Computed values

[PBEsol-1/2] ilmenite-type MgGeO3 (space group R-3): offset of the smallest direct gap above the band gap calculated with PBEsol-1/2 = 0.14 eV
[PBEsol-1/2] monoclinic Te2O5 (space group P21): offset of the smallest direct gap above the band gap calculated with PBEsol-1/2 = 0.10 eV
[PBEsol-1/2] orthorhombic LiGe2N3 (space group Cmc21): offset of the smallest direct gap above the band gap calculated with PBEsol-1/2 = 0.02 eV
[PBEsol-1/2] cubic Bi12SnO20 (space group I23): offset of the smallest direct gap above the band gap calculated with PBEsol-1/2 = 0.31 eV
[PBEsol-1/2] Cd2ZnSe3 (space group Imm2): offset of the smallest direct gap above the band gap calculated with PBEsol-1/2 = 0.00 eV